Compound	Symmetry	Case	Theory	Remark	Result
AgLiCuS$_{2}$	I$\bar{4}$m2	-	DFT (PBEsol)	-	ρ 5.170 g/cm³; average nearest-neighbor distance 2.440 Å; lattice constant a 3.638 Å; cell parameter along the c axis 11.77 Å; average Cu-site bond length (8 nearest neighbors) 2.437 Å
Ca$_{2}$Pb$_{3}$Sn$_{3}$	P$\bar{4}$m2	+1.5% biaxial strain in the (001) plane	revPBE	doubtful	D(E) averaged from about 0.2 eV below to about 0.2 eV above E$_{F}$ 0.438 states/eV per atom